DFT results

When an unsupported 8-cation-layer Hf0.5Zr0.5O2 (011) slab cleaved from the antipolar Pbca phase (indexed on a 10.0 × 5.2 × 5.1 Å cell, Hf and Zr in alternate planes, with 3 H2O taken up on each face per 73 Å² cell) is calculated with r²SCAN+rVV10 (remark: not checked against measurements; sensitive to the arrangement of H; the k-mesh can miss a band edge), the ionization energy of the surface with the higher vacuum level is 6.79 eV, the ionization energy (IE) on the side with the lower vacuum energy is 6.67 eV, the electron affinity (E_vac − EC), higher-E_vac face is 2.36 eV, the EA (lower-vacuum-level face) is 2.25 eV and the computed energy band gap (counting any surface states) is 4.42 eV.
We ran one-shot HSE06 on r²SCAN+rVV10 orbitals and geometries on an isolated slab with 6 metal-atom layers built from bulk P21/c Hf0.5Zr0.5O2 in the (-111) orientation (Hf and Zr in alternate planes, bare, doped with 2 Lu for Hf and 1 O vacancy per 44 Å² cell, dopants in the outermost cation layer) (remark: not checked against measurements; the k-mesh can miss a band edge; 4f levels left out) and found that its ionization potential (IP) at the face nearest the dopants is 6.70 eV, its ionization energy I of the face farther from the dopants is 7.59 eV, its electron affinity of the surface near the dopants is 1.59 eV, its EEA at the face opposite the dopant side is 2.48 eV and its computed energy band gap (counting any surface states) is 5.11 eV.
When a freestanding Ga2O3 membrane with (100) faces and 6 cation layers, taken from the β polymorph (C2/m) (indexed on a 12.2 × 3.0 × 5.8 Å cell, 2×1 cell, bare, doped with 2 N for O and 1 O vacancy per 35 Å² cell, dopants in the second cation layer) is calculated with r²SCAN+rVV10 (remark: not checked against measurements; the k-mesh can miss a band edge), the ionization potential (IP) at the face nearest the dopants is 5.94 eV, the ionization energy I of the face farther from the dopants is 7.13 eV, the electron affinity of the surface near the dopants is 3.99 eV, the EEA at the face opposite the dopant side is 5.18 eV and the computed energy band gap (counting any surface states) is 1.95 eV.
When an isolated slab with 6 metal-atom layers built from bulk P21/c HfO2 in the (-111) orientation (2×1 cell, bare, doped with 2 La for Hf and 1 O vacancy per 87 Å² cell, dopants in the outermost cation layer) is calculated with r²SCAN+rVV10 (remark: not checked against measurements; the k-mesh can miss a band edge), the ionization potential (IP) at the face nearest the dopants is 6.00 eV, the ionization energy I of the face farther from the dopants is 6.85 eV, the electron affinity of the surface near the dopants is 1.92 eV, the EEA at the face opposite the dopant side is 2.77 eV and the computed energy band gap (counting any surface states) is 4.08 eV.
We ran one-shot HSE06 on r²SCAN+rVV10 orbitals and geometries on a free-standing rutile (P42/mnm) SnO2(110) slab with 4 cation layers (2×1 cell, with 1 × (O replaced by 2 Cl) on each face per 43 Å² cell) (remark: not checked against measurements; the k-mesh can miss a band edge) and found that its ionization energy averaged over both surfaces is 8.81 eV, its average electron affinity (EA) of the top and bottom surfaces is 6.32 eV and its computed energy band gap (counting any surface states) is 2.49 eV.
We ran r²SCAN+rVV10 on a free-standing (111) film of 6 cation layers cut from polar orthorhombic (Pca21) ZrO2 (polar axis c, 1×2 cell, with 2 × (OH⁻ added on the positive face and H⁺ added on the negative face), doped with 2 La for Zr and 1 O vacancy per 92 Å² cell, dopants in the outermost cation layer at the polarization's positive face) (remark: not checked against measurements; sensitive to the arrangement of H; the k-mesh can miss a band edge) and found that its ionization energy at the positive polar face is 6.40 eV, its IE of the P⁻ face is 6.30 eV, its Eea (positively polarised face) is 2.11 eV, its electron affinity E_vac − EC on the side with negative bound polarization charge is 2.01 eV and its computed energy band gap (counting any surface states) is 4.29 eV.
When a free-standing rutile (P42/mnm) GeO2(110) slab with 6 cation layers (2×1 cell, bare, doped with 2 N for O and 1 O vacancy per 36 Å² cell, dopants in the second cation layer) is calculated with one-shot HSE06 on r²SCAN+rVV10 orbitals and geometries (remark: not checked against measurements; the k-mesh can miss a band edge), the ionization potential (IP) at the face nearest the dopants is 6.85 eV, the ionization energy I of the face farther from the dopants is 8.52 eV, the electron affinity of the surface near the dopants is 4.99 eV, the EEA at the face opposite the dopant side is 6.67 eV and the computed energy band gap (counting any surface states) is 1.85 eV.
When a free-standing La2O3 (11-20) thin film of 9 cation layers (hexagonal, P-3m1) (indexed on a 3.9 × 3.9 × 6.1 Å cell, bare) is calculated with HSE06 on r²SCAN+rVV10 geometries (remark: not checked against measurements; the k-mesh can miss a band edge), the ionization energy averaged over both surfaces is 4.66 eV, the average electron affinity (EA) of the top and bottom surfaces is 0.86 eV and the computed energy band gap (counting any surface states) is 3.80 eV.
We ran HSE06 on r²SCAN+rVV10 geometries on a T-phase (P42/nmc) HfO2 (110) film with 8 layers of metal ions and vacuum on both sides (indexed on a 3.6 × 3.6 × 5.2 Å cell, in-plane lattice relaxed, with areas as cut, bare) (remark: this method missed its lab check; the k-mesh can miss a band edge) and found that its ionization energy (IE) from the bulk VBM to the higher of the two faces' vacuum levels is 9.15 eV and its ionisation potential from the bulk valence band maximum at the lower-vacuum-level face is 9.06 eV.
We ran r²SCAN+rVV10 on a free-standing rutile (P42/mnm) TiO2(110) slab with 6 cation layers (2×1 cell, bare, doped with 1 Be for Ti and 1 O vacancy per 38 Å² cell, dopants in the middle layers) (remark: not checked against measurements; the k-mesh can miss a band edge) and found that its ionization energy of the surface with the higher vacuum level is 7.80 eV, its ionization energy (IE) on the side with the lower vacuum energy is 7.70 eV, its electron affinity (E_vac − EC), higher-E_vac face is 5.38 eV, its EA (lower-vacuum-level face) is 5.28 eV and its computed energy band gap (counting any surface states) is 2.42 eV.
When a free-standing (001) film of 10 cation layers cut from rutile (P42/mnm) TiO2 (2×2 cell, with 4 × (O replaced by 2 F) on each face per 84 Å² cell) is calculated with one-shot HSE06 on r²SCAN+rVV10 orbitals and geometries (remark: this method missed its lab check; the k-mesh can miss a band edge), the mean bulk-based ionization potential (IP) of the top and bottom surfaces is 9.32 eV.
We ran one-shot HSE06 on r²SCAN+rVV10 orbitals and geometries on an unsupported 8-cation-layer (101) slab cleaved from ferroelectric o-ZrO2 (Pca21) (polar axis c, with 1 × (O added as a peroxide) on each face per 37 Å² cell) (remark: this method missed its lab check; it may have no barrier to the lower form; only metastable; the k-mesh can miss a band edge) and found that its ionisation potential from the bulk valence band maximum at the positively polarised face is 6.58 eV and its IP (bulk VBM, P⁻ surface) is 9.46 eV.
When an isolated slab with 6 metal-atom layers built from bulk P21/c ZrO2 in the (-111) orientation (bare, doped with 1 Zn for Zr and 1 O vacancy per 44 Å² cell, dopants in the second cation layer) is calculated with r²SCAN+rVV10 (remark: not checked against measurements; the k-mesh can miss a band edge), the ionization potential (IP) at the face nearest the dopants is 6.81 eV, the ionization energy I of the face farther from the dopants is 6.84 eV, the electron affinity of the surface near the dopants is 2.88 eV, the EEA at the face opposite the dopant side is 2.90 eV and the computed energy band gap (counting any surface states) is 3.93 eV.
When a free-standing rutile (P42/mnm) TiO2(110) slab with 6 cation layers (2×1 cell, bare, doped with 1 Y for Ti and 1 interstitial H per 38 Å² cell, dopants in the middle layers) is calculated with r²SCAN+rVV10 (remark: not checked against measurements; the k-mesh can miss a band edge), the ionization energy of the surface with the higher vacuum level is 7.72 eV, the ionization energy (IE) on the side with the lower vacuum energy is 7.28 eV, the electron affinity (E_vac − EC), higher-E_vac face is 5.61 eV, the EA (lower-vacuum-level face) is 5.17 eV and the computed energy band gap (counting any surface states) is 2.12 eV.